Simulation summary

Compound, System, Method, Remark, Result
a-InGaZnO₄ at a low density of 5.53 g/cm³, "In atom (bonded to 5 O; 3.53 Å from the defect) at an O vacancy holding one H (charge -1; as H on metal; the missing O was bonded to 1 Ga and 2 Zn; nearest metals Ga at 1.8 Å, Zn at 2.1 Å, Zn at 2.6 Å, In at 2.9 Å and Ga at 3.1 Å)", r²SCAN, "such values missed their lab check, which had only other elements; a learned potential made the glass; the structure isn't a minimum in HSE06; it may ionize in a larger cell; metals trap two of the electrons, and in HSE06 such forms are almost never as stable as charge +1; includes a lasting rearrangement of the glass", ¹¹⁵In nuclear quadrupole coupling constant (C_Q) -224 MHz; η (EFG) 0.54
amorphous In2O3, "In atom (bonded to 6 O; 2.87 Å from the defect) at interstitial H (charge -1; as a hydroxyl; nearest metals In at 2.6 Å, In at 2.7 Å, In at 2.8 Å, In at 2.9 Å and In at 2.9 Å)", HSE06 on r2SCAN geometries, "such values missed their lab check, which had only other elements; a learned potential made the glass; it may ionize in a larger cell; metals trap two of the electrons, and in HSE06 such forms are almost never as stable as charge +1; includes a lasting rearrangement of the glass", ¹¹⁵In nuclear quadrupole coupling constant (C_Q) 141 MHz
amorphous In-Ga-Zn-O (In:Ga:Zn = 2:1:1), "In atom (bonded to 5 O; 2.70 Å from the defect) at interstitial H (charge -1; as H on metal; nearest metals Ga at 1.6 Å, Zn at 2.4 Å, In at 2.7 Å, In at 3.3 Å and In at 3.3 Å)", r²SCAN, "such values missed their lab check, which had only other elements; a learned potential made the glass; usually not the lowest form at this charge", ¹¹⁵In nuclear quadrupole coupling constant (C_Q) -242 MHz; η (EFG) 0.81
amorphous In-Ga-Zn oxide (In:Ga:Zn = 3:1:2), "In atom (bonded to 6 O; 3.87 Å from the defect) at interstitial H (charge -1; as a hydroxyl; nearest metals Ga at 2.4 Å, In at 2.6 Å, Zn at 2.7 Å, In at 2.7 Å and In at 2.9 Å)", HSE06 on r2SCAN geometries, "such values missed their lab check, which had only other elements; a learned potential made the glass; metals trap two of the electrons, and in HSE06 such forms are almost never as stable as charge +1; includes a lasting rearrangement of the glass", ¹¹⁵In nuclear quadrupole coupling constant (C_Q) -204 MHz
amorphous In-Zn mixed oxide with a molar In-to-Zn ratio of 1:1, "In atom (bonded to 5 O and 1 H; to 6 O without the defect; 2.44 Å from the defect) at an O vacancy holding one H (charge +1; as H on metal; the missing O was bonded to 3 In and 1 Zn; nearest metals In at 2.0 Å, In at 2.3 Å, In at 2.5 Å, Zn at 2.6 Å and Zn at 2.6 Å)", r²SCAN, "such values missed their lab check, which had only other elements; a learned potential made the glass", ¹¹⁵In nuclear quadrupole coupling constant (C_Q) -356 MHz; η (EFG) 0.48
amorphous In-Ga-Zn-O (In:Ga:Zn = 10:1:1), "In atom (bonded to 5 O and 1 H; to 6 O without the defect; 2.39 Å from the defect) at an O vacancy holding one H (charge +1; as H on metal; the missing O was bonded to 2 In and 1 Ga; nearest metals Ga at 2.0 Å, In at 2.4 Å, In at 2.7 Å, In at 3.1 Å and In at 3.3 Å)", HSE06 on r2SCAN geometries, "such values missed their lab check, which had only other elements; a learned potential made the glass; the sign means little, as η is near 1", ¹¹⁵In nuclear quadrupole coupling constant (C_Q) 260 MHz
amorphous In-Ga-Zn oxide (In:Ga:Zn = 1:1:2), "In atom (bonded to 6 O at 2.03 to 2.44 Å), defect-free, quenched sample 5", HSE06 on r2SCAN geometries, "such values missed their lab check, which had only other elements; a learned potential made the glass", ¹¹⁵In nuclear quadrupole coupling constant (C_Q) 337 MHz
amorphous In-Ga-Zn-O (In:Ga:Zn = 4:2:3), "In atom (bonded to 5 O; 3.75 Å from the defect) at interstitial H (charge +1; as a hydroxyl; nearest metals Zn at 2.4 Å, In at 2.5 Å, Zn at 2.5 Å, In at 2.6 Å and In at 2.6 Å)", HSE06 on r2SCAN geometries, "such values missed their lab check, which had only other elements; a learned potential made the glass; the sign means little, as η is near 1", ¹¹⁵In nuclear quadrupole coupling constant (C_Q) -186 MHz
amorphous In-Ga-Zn-O (In:Ga:Zn = 4:1:1), "In atom (bonded to 6 O; 3.63 Å from the defect) at an O vacancy holding two H (charge 0; as two H on metals; the missing O was bonded to 4 In; nearest metals In at 2.2 Å, In at 2.2 Å, In at 2.2 Å, In at 2.3 Å and In at 3.7 Å)", HSE06 on r2SCAN geometries, "such values missed their lab check, which had only other elements; a learned potential made the glass; includes a lasting rearrangement of the glass", ¹¹⁵In nuclear quadrupole coupling constant (C_Q) -193 MHz
amorphous In-Ga-Zn-O (In:Ga:Zn = 3:1:1), "In atom (bonded to 6 O; to 5 O without the defect; 1.95 Å from the defect) at an O vacancy (charge +2; the missing O was bonded to 2 In and 2 Zn; nearest metals In at 2.0 Å, Zn at 2.3 Å, Zn at 2.3 Å, In at 3.0 Å and Zn at 3.4 Å)", r²SCAN, "such values missed their lab check, which had only other elements; a learned potential made the glass; includes a lasting rearrangement of the glass", ¹¹⁵In nuclear quadrupole coupling constant (C_Q) -287 MHz; η (EFG) 0.69
amorphous In-Ga oxide (In:Ga = 2:1), "In atom (bonded to 4 O and 1 H; to 5 O without the defect; 1.92 Å from the defect) at interstitial H (charge -1; as H on metal; nearest metals In at 1.9 Å, In at 1.9 Å, In at 2.8 Å, In at 3.0 Å and In at 3.3 Å)", LAK on r2SCAN geometries, "such values missed their lab check, which had only other elements; a learned potential made the glass; usually not the lowest form at this charge; includes a lasting rearrangement of the glass", ¹¹⁵In nuclear quadrupole coupling constant (C_Q) -141 MHz
amorphous In-Zn mixed oxide with a molar In-to-Zn ratio of 5:1, "In atom (bonded to 5 O; to 4 O without the defect; 3.89 Å from the defect) at an O vacancy (charge 0; the missing O was bonded to 4 In; nearest metals In at 1.8 Å, In at 2.0 Å, In at 2.8 Å, In at 2.8 Å and In at 3.7 Å)", HSE06 on r2SCAN geometries, "such values missed their lab check, which had only other elements; a learned potential made the glass; the structure isn't a minimum in HSE06; it may ionize in a larger cell; includes a lasting rearrangement of the glass", ¹¹⁵In nuclear quadrupole coupling constant (C_Q) 128 MHz